Simulation summary

Q: What does PBE0-D3(BJ)//ωB97X-D3(BJ) give for the gas-phase dissociative electron attachment e⁻ + SiH2Ph → SiH2 + Ph⁻ (remark: not checked against measurements)?
A: The thermochemical threshold energy at 0 K is 2.49 eV.